DFT results

| compound | symmetry | functional | remark | E_mix (ref. PuSb and PuP, both Fm-3m) [meV per atom] |
|---|---|---|---|---|
| ordered PuSb0.75P0.25 | Pm-3m | HSE | doubtful: it includes the strain energy of another functional's geometry | -121.2 |
| ordered PuSb0.25P0.75 | Pm-3m | HSE | doubtful: it includes the strain energy of another functional's geometry | 53.27 |